## Li2PuGeSe4 [P2/m, monoclinic]
DFT-r2SCAN results
splitting between the top valence band and the next same-spin band: 0.00 eV

## Li4CrTi3S8 [Cm, monoclinic]
DFT-r2SCAN results
splitting between the top valence band and the next same-spin band: 0.03 eV

## FeTe2O5Br [P21/c, monoclinic]
r2SCAN+U+rVV10 results
splitting between the top valence band and the next same-spin band: 0.00 eV

## YRuO3 [Pnma]
DFT-r2SCAN results
splitting between the top valence band and the next same-spin band: 0.00 eV